[Boltzmann equation in r2SCAN+rVV10, with Na's mass set to 3] tetragonal Na2SiTe4Zn in I-42m, temperature: 300, mass of: Na, mass: 3.0: mean width of the phonons, as a share of their frequency, at 300 K by the Boltzmann equation in r2SCAN, with one element's mass changed = 8.21 %
[Boltzmann equation in r2SCAN, with Rb's mass set to 23] scheelite O4RbRe, temperature: 300, mass of: Rb, mass: 23.0: mean width of the phonons, as a share of their frequency, at 300 K by the Boltzmann equation in r2SCAN, with one element's mass changed = 12.77 %
[Boltzmann equation in r2SCAN, with O's mass set to 55] monoclinic CrMn5O8 in C2/m, temperature: 300, mass of: O, mass: 55.0: mean width of the phonons, as a share of their frequency, at 300 K by the Boltzmann equation in r2SCAN, with one element's mass changed = 1.25 %, share of the lattice thermal conductivity that is tunnelling between modes at 300 K by the Boltzmann equation in r2SCAN, with one element's mass changed = 4.58 %, share of the heat-carrying phonons' scattering that is by four-phonon collisions at 300 K by the Boltzmann equation in r2SCAN, with one element's mass changed = 5.5 %, free path beyond which half of the heat is carried at 300 K by the Boltzmann equation in r2SCAN, with one element's mass changed = 37.1 nm
[Boltzmann equation in r2SCAN, with Ba's mass set to 226] rhombohedral Ba3Cr2Se6 in R-3c, temperature: 300, mass of: Ba, mass: 226.0: mean width of the phonons, as a share of their frequency, at 300 K by the Boltzmann equation in r2SCAN, with one element's mass changed = 2.33 %, share of the lattice thermal conductivity that is tunnelling between modes at 300 K by the Boltzmann equation in r2SCAN, with one element's mass changed = 13.20 %, share of the heat-carrying phonons' scattering that is by four-phonon collisions at 300 K by the Boltzmann equation in r2SCAN, with one element's mass changed = 4.8 %, free path beyond which half of the heat is carried at 300 K by the Boltzmann equation in r2SCAN, with one element's mass changed = 24.7 nm